Computed values

r²SCAN gives ilmenite-type TiSnO3 a density of 4.43 g/cc and an atomisation energy per atom of 5.84 eV atom⁻¹.
r²SCAN gives Sc4CoSb4 (100) in P-43m, No. 215 an E_vac − EF of 3.92 eV.
r²SCAN predicts that Y7Co6Al5 (011) in Pmn2_1, No. 31 has a γ_surf of 1.35 J/m^2.
r²SCAN gives TlMg6Zn7Te7Se7 in R3 an E_f of -0.90 eV atom⁻¹.